Calculated properties

With hybrid DFT (HSE06), we obtain for a neutral Mg monovacancy in tetragonal LiMgBN2 (I-4m2, No. 119) (45-atom cell, from the pure elements) (remark: doubtful: it includes the strain energy of another functional's geometry) a formation enthalpy of 7.54 eV.
With DFT (PBEsol), we obtain for a neutral Ni monovacancy (site 1 of 5) in monoclinic Ni7Sn8 (P2/m, No. 10) (30-atom cell) a density of states within about 0.4 eV of the Fermi energy of 0.433 states/eV per atom.